| formula | space group | case | functional | density of states within about 0.4 eV of the Fermi energy [states/eV per atom] |
|---|---|---|---|---|
| YGa3 | Pm-3m | neutral interstitial yttrium (Y_i), 32-atom host supercell | PBEsol | 0.399 |
| SrCa2ZnN | Pmmm | barium-on-strontium substitution (Ba_Sr), substituted fraction x = 1/6 | r2SCAN | 0.665 |